Simulation summary

Al₃As₂Sb [Imm2, orthorhombic], point defect Si_Sb, 1 in 5; DFT-PBEsol; lattice constant a 4.043 Å; lattice constant b 12.37 Å; lattice constant c 5.869 Å; mean distance from the doped site to its 4 nearest neighbours 2.452 Å; change in volume per atom -1.641 %
gamma-lithium aluminium oxide, point defect Mg_Li, 1 in 8; DFT-PBE; lattice constant a 5.283 Å; lattice constant c 6.359 Å; mean distance from the doped site to its 4 nearest neighbours 2.027 Å; change in volume per atom 2.989 %